Calculated properties

* interstitial H near the interface of amorphous HfO2 on amorphous Al2O3, 1.9 Å into the amorphous Al2O3 from interface 1, bonded to 1 O at charge +1, bonded to 2 Al at charge -1: r2SCAN (remark: one site in one model; not converged with the cell's size; the same calculation in HSE06 missed its lab check) (+1/-1) charge transition level above the a-HfO$_2$ VBM 3.20 eV
* O-deficient site (V_O) with added H close to the a-HfO$_2$/a-SiO$_2$ interface, 2.7 Å into the amorphous HfO2 from interface 1: HSE06 (remark: one site in one model; the passivant doesn't stay bonded at the defect; a nearby site is lower; a lower state of another sort isn't counted; this method missed its lab check) (+3/+1) charge transition level above the a-HfO$_2$ VBM 2.73 eV